DFT results

Calculations on an O atom (bonded to 2 In and 1 Ga; 2.50 Å from the defect) at an O vacancy holding two H (charge +2; as one H on metal and a hydroxyl; the missing O was bonded to 2 In and 2 Ga; nearest metals Ga at 1.8 Å, In at 2.0 Å, Ga at 2.4 Å, In at 2.6 Å and In at 3.7 Å) in amorphous InGaZnO4 (cooled at 270 K/ps) with HSE06 on r²SCAN geometries (remark: such values missed their lab check; a learned potential made the glass) yield a quadrupole coupling C_Q of ¹⁷O of 5.99 MHz.